First-principles data

4H hexagonal CdTiO3, stress-free
functional: r²SCAN+rVV10
remark: not checked against measurements; the 4H hexagonal cell's phonons weren't tested
excess energy over the perovskite form: 315.4 meV per formula unit

hydroxylated rutile SnO2(110), with 4.7 terminal OH and 4.7 bridging OH per nm²
functional: r²SCAN ΔSCF on r²SCAN+rVV10 geometries
remark: its lab check passed, but had no case like this
O 1s core ionization energy at an interior site around 7 Å deep (from the vacuum level, calibrated to one experimental peak): 536.00 eV

*Si3H8 decomposition to *SiH3SiH2 + *SiH3 over the Si-terminated (10-12) facet of TaSi2 already covered by 9.2 Cl adatoms per nm², A = 1.53 nm²
functional: RPBE//rev-vdW-DF2
remark: not checked against measurements; the surface itself rearranges; it may split as it lands; the layer rearranges into a higher form than its reference, and a lower one may exist; may include a further rebuilding of the surface; the layer is metastable
reaction energy at infinite separation of the adsorbed species: 2.87 eV

m-zirconia, C_Zr center
functional: DFT (r2SCAN)
Q_Bader(C), q = 0: 2.35 e
Q_Bader(C), q = -1: 1.71 e
Q_Bader(C), q = -2: 1.22 e

pseudomorphic In0.5Al0.5As on In0.5Ga0.5As(001), As atom (bonded to 1 Al at 2.48 Å, 1 Ga at 2.49 Å and 2 In at 2.62 Å; 0.7 Å into the In0.5Ga0.5As from the interface) in a stack
functional: HSE06 ΔSCF
remark: atoms' shifts narrowly missed their lab check; one small model of the interface; the alloy is an ordered stand-in
As 3d chemical shift from the average binding energy in the bulk-like region of the In0.5Ga0.5As: -0.03 eV

α-quartz silica [P3221], Sn_Si-H_i, charge +1, atom: Si with 4 O at 1.59 to 1.71 Å, 2.3 Å from the defect
functional: HSE06 ΔSCF on r²SCAN geometries
remark: such values missed their lab check; the frozen core may make Si's shifts 10 to 20% too large
change in silicon 2p binding energy from its perfect-crystal value: 1.48 eV

CH3CHOH(ads) on Ru(0001) with an initial EtCp coverage of 1.9 per nm², A = 1.59 nm²
functional: rev-vdW-DF2
Bader net charge Q_ads: -0.32 e
work function change upon adsorption, ΔΦ: -0.10 eV
maximum harmonic vibrational wavenumber of the adsorbate: 3418 1/cm

a single Ni adatom on monolayer MoS2 under 1.5% of biaxial tension
functional: r²SCAN+rVV10
remark: this method missed its lab check on barriers
hopping barrier along the easiest diffusion direction: 0.864 eV

the reaction CH2CO* + O* → CHCO* + OH* on Pt(111)
functional: r²SCAN+rVV10//rev-vdW-DF2
remark: the same calculation in rev-vdW-DF2 missed its lab check
transition-state energy relative to the separately adsorbed reactants: 1.36 eV

the gas-phase dissociative electron attachment e⁻ + B(SMe)3 → B(SMe)2⁻ + SMe
functional: ωB97M-V//ωB97X-D3(BJ)
remark: not checked against measurements
0 K thermochemical threshold energy: 3.24 eV

an adlayer of HCOO on Ir(111), 1.03 nm² cell
functional: r²SCAN+rVV10//rev-vdW-DF2
adlayer energy of formation normalized per adsorbate, 8.7 adsorbates per nm², reference gases H2O, CH4 and H2: 1.37 eV
adlayer energy of formation normalized per adsorbate, 9.7 adsorbates per nm², reference gases H2O, CH4 and H2: 1.67 eV

fragmentation pathway [LuOF]⁺ → LuF + [O]⁺ (gas phase)
functional: ωB97M-V//ωB97X-D3(BJ)
remark: not checked against measurements
0 K dissociation energy: 10.35 eV

Ti at the coincidence interface between Cu(111) and bcc Ta(110), areal solute density 1/0.78 nm⁻², commensurate 14:10 surface cells, θ = 10.2°, ε(Ta) = 3.1%, -2.7%
functional: DFT (r2SCAN)
remark: this method missed its lab check; an idealized interface, with no sites tried inside the Ta; the conductor would break within itself first
effect of solute on work of separation, per solute atom, Rice-Wang (positive = cohesion-enhancing, negative = embrittling), Ta-side fracture surface carrying the solute: 0.67 eV
W_sep(segregated) − W_sep(clean), solute on the Ta free surface: 0.14 J m-2

post-reactive complex in the gas-phase abstraction reaction of NbF5 with SiH3 to give NbF4 and SiH3F, doublet spin state
functional: ωB97M-V//ωB97X-D3(BJ)
remark: not checked against measurements
enthalpy change from the free reactants at 298 K: -162.7 kJ mol⁻¹

gas-phase dissociation HfCp2(OH)2⁻ → HfCp(OH)2 + Cp⁻
functional: ωB97M-V//ωB97X-D3(BJ)
remark: not checked against measurements; more diffuse functions might bind the anion more; the ion is at best metastable
0 K dissociation energy: 1.44 eV

tetragonal dititanium nitride (Ti2N) [P42/mnm], Au_Ti center
functional: DFT (r2SCAN)
local magnetic moment on Au: 0.0 μ_B
defect relaxation volume: 5.4 Å^3
closest Au-N contact: 2.23 Å
closest Au-Ti contact: 2.67 Å

Pca21-phase ZrO2 with yttrium on 6.25% of its cation sites, 1.56% of its O sites vacant to compensate and a further 3.12% vacant without compensation, stress-free, Zr30Y2O61 SQS supercell, one configuration
functional: DFT (PBEsol)
remark: not checked against measurements
orientationally averaged static dielectric constant, clamped cell: 27.1
orientationally averaged ε∞: 5.94
static dielectric constant along the long a axis at fixed strain: 23.2
strain-clamped static dielectric constant εbb: 28.7
ε33^S (static, polar axis c): 29.4

bare amorphous InGaZnO4, O atom (bonded to C and Si, and to Zn of the surface) of intact adsorbed Si(OEt)4, coverage 0.86 per nm²
functional: r²SCAN on r²SCAN+rVV10 geometries
remark: one small patch, and a learned potential made the glass; at best metastable, as a reacted form is lower
Bader atomic charge q(O) in the electronic ground state: -1.35 e
Q_Bader of O (final state, incl. core-hole charge): -0.80 e
core-hole-induced increase in the adsorbate's Bader electron count (overestimates CT): 0.18

hexagonal zirconium (Zr) [P63/mmc], Sb solute atom at an Zr lattice site near the I2 SF on (0001)
functional: DFT (r2SCAN)
dNN(Sb), site closest to fault plane: 3.148 Å
Sb nearest-neighbour distance far from the fault plane: 3.155 Å
defect relaxation volume away from the fault, in the bulk-like region: -4.8 Å^3

isolated neutral O–S atom pair, ΔE = E_pair − ΣE_atom, lowest electronic state identified
functional: scalar-relativistic ωB97M-V
remark: not checked against measurements
energy relative to the separated atoms at R = 0.8 Å: 66.21 eV
energy relative to the separated atoms at R = 0.9 Å: 32.91 eV
energy relative to the separated atoms at R = 1 Å: 14.19 eV
energy relative to the separated atoms at R = 1.1 Å: 3.891 eV
energy relative to the separated atoms at R = 1.2 Å: -1.570 eV
energy relative to the separated atoms at R = 1.3 Å: -4.251 eV

indium-doped wurtzite AlN (16.7% of cation sites), stress-free, Al40In8N48 SQS supercell, one configuration
functional: r²SCAN+rVV10
remark: the same calculation in HSE06 missed its lab check
theoretical band gap (counting any defect levels): 3.42 eV

aqueous [In(C3H4N2)(OH)(H2O)4]²⁺, octahedral, singlet, ligand bound by 1 ring N, protonated at ring N; ligand, in any protonation state: pyrazole
functional: ωB97M-V/SMD//B3LYP-D4 with 12 explicit outer waters
remark: a structure keeps a stray imaginary mode
summed IAO partial charge of the outer waters: 0.57 e

tetragonal tungsten disilicide (WSi2) [I4/mmm], Li_i center
functional: DFT (r2SCAN)
Li Bader charge: 0.72 e
local magnetic moment on Li: 0.0 μ_B
defect relaxation volume: 10.3 Å^3
closest Li-Si contact: 2.00 Å
closest Li-W contact: 2.53 Å

the aqueous equilibrium [NbO(OH)3(H2O)2] + C3H4O4 ⇌ [NbO(C3H2O4)(OH)(H2O)2] + 2 H2O, ligand, in any protonation state: malonate
functional: PBE0-D3(BJ)/SMD//B3LYP-D4 with 12 explicit outer waters
remark: not checked against measurements, and ωB97M-V/SMD's mean absolute error on binding constants is 1.8 log units
log_10 K (25 °C): 6.4

silicon (100) surface, 2×1 dimer reconstruction, with one hydrogen atom on each dimer atom, reaction Si-H* + HfCp(OMe)3 → Si-OMe* + HfH(C5H5)(OMe)2 (HfCp(OMe)3 = (cyclopentadienyl)trimethoxohafnium), supercell area of 1.18 nm²
functional: rev-vdW-DF2//r²SCAN+rVV10
remark: r2SCAN+rVV10 missed its lab check on barriers; the saddle covers only part of the step
Ea from the adsorbed state: 0.65 eV
transition-state energy relative to the separated reactants: 0.13 eV

amorphous WO3 with an OH density of 4.1 nm⁻², as a model of native W oxide, reaction O-H* + Ru(EtCp)2 → O-Ru(EtCp)* + EtCpH (Ru(EtCp)2 = bis(ethylcyclopentadienyl)ruthenium) at a full inhibitor layer of (dimethylamino)trimethylsilane (bound by SiMe3(NMe2) + H* → SiC3H9* + C2H7N; 2.7 per nm²), supercell area 1.46 nm², p_gas = 10 Pa
functional: transition-state theory on optB88-vdW//r²SCAN+rVV10
remark: not checked against measurements; one patch of a glass that a learned potential made; with estimated vibrations
log10 of the rate coefficient for desorption of the gaseous product in s⁻¹ at 250 °C: 12.2

non-polar orthorhombic (Pbcn) Hf0.5Zr0.5O2 with La on 12.5% of the cation sites and F on 6.25% of the anion sites, stress-free, one quasi-random Hf14Zr14La4O60F4 cell
functional: r²SCAN+rVV10
ECN of La: 7.3
mean bond length at La sites: 2.424 Å
ECN of Hf: 5.8
mean bond length at Hf sites: 2.100 Å
ECN of Zr: 6.0
mean bond length at Zr sites: 2.110 Å

3C-gallium phosphide, Zn_Ga center, q = -1, n_def = 1 × 10²⁰ cm⁻³, no scattering by free carriers
functional: HSE06 (partly with r²SCAN force constants) + T-matrix and Boltzmann transport
remark: the same calculation in r2SCAN missed its lab check on dopants that give free carriers; the defect's scattering is probably a little low
lattice contribution to thermal conductivity at 300 K including boundary scattering with Lb = 20 nm: 7.90 W/m-K
lattice contribution to thermal conductivity at 300 K including boundary scattering with Lb = 100 nm: 20.9 W/m-K
lattice contribution to thermal conductivity at 300 K including boundary scattering with Lb = 1000 nm: 53.0 W/m-K

4H-silicon carbide, As_Si-V_C, on the hexagonal C and hexagonal Si sites, net moment 1 μB at charge +2 and 0 μB at charge +1
functional: hybrid DFT (HSE06)
remark: such barriers missed their lab check, and real ones can be far lower
Eb (Marcus), electron capture, q = +2: 1.89 eV
classical barrier for hole capture at charge state +1 (configuration-coordinate diagram): 0.10 eV
Marcus activation energy for hole capture by the defect in charge state +1: 0.10 eV

Cl-loss channel forming MoO2Br⁻ in DEA to gaseous MoO2ClBr
functional: B2GP-PLYP-D3(BJ)//ωB97X-D3(BJ)
remark: not checked against measurements; a ground state's spin is unsure
0 K thermochemical threshold energy: 2.02 eV

Sc,V-codoped polar orthorhombic ZrO2 (Pca2₁) with 9.38% Sc and 9.38% V on the cation sites, cell and ions relaxed to zero stress, single Zr26Sc3V3O64 SQS cell, single-domain state, 1 along the long axis, 3 along P measured from the fluorite phase
functional: r²SCAN+rVV10
remark: not checked against measurements; functionals disagree widely
piezoelectric coefficient d33: -0.8 pm/V
piezoelectric strain coefficient d33,f of a laterally clamped film, along c: -2.55 pm/V

antipolar orthorhombic (Pbca) ZrO2 with Gd on 6.25% of the cation sites and compensating vacancies on 1.56% of the O sites, clamped to the polar phase's (111) plane at +2% biaxial strain, in its own lowest orientation, one quasi-random Zr30Gd2O63 cell
functional: DFT (LDA)
remark: not checked against measurements
energy relative to the polar orthorhombic Pca2_1 film: -6.7 meV per formula unit